DFT results

We ran HSE06 on neutral Ni on the Cu site (next to 12 Cu, 1 La and 1 Ni) in Cu11 La1 Ni1 (P-1) (26 atoms/cell) and found that its electronic DOS in a window of about ±0.4 eV centered on the Fermi energy is 0.283 states/eV per atom.
When ordered Cs0.75Rb0.25CO (Amm2) is calculated with vdW-DF-C09 (remark: doubtful), the hole conductivity effective mass (directional harmonic mean) is 3.661 m₀.
When In2 O1 Y4 (P2_1/m) is calculated with LDA, the electronic DOS in a window of about ±0.4 eV centered on the Fermi energy is 0.718 states/eV per atom.
When a neutral Ba vacancy in Ba4 P2 S1 (I4_1/amd) (relative to the pure elements, supercell of 28 atoms) is calculated with PBEsol, the formation enthalpy is 4.37 eV.
When Ag2 Mg6 Sr1 (P4/mmm) is calculated with r2SCAN, the electronic DOS in a window of about ±0.4 eV centered on the Fermi energy is 0.400 states/eV per atom.
We ran LDA on Mg2 Ni1 O1 S3 (Amm2) and found that its average volume per atom is 15.5 Å^3/atom.
We ran LDA on the (11-20) surface of GaAl3P2As2 (P3m1) (9.8 Å film) and found that its CBM depth below vacuum is 4.04 eV.
We ran PBEsol on Co4 Hf1 Ru1 (F-43m) and found that its electronic DOS in a window of about ±0.4 eV centered on the Fermi energy is 1.287 states/eV per atom, its spin polarization ratio near the Fermi energy is -46.14 % and its largest atomic spin magnetic moment is 1.428 μB.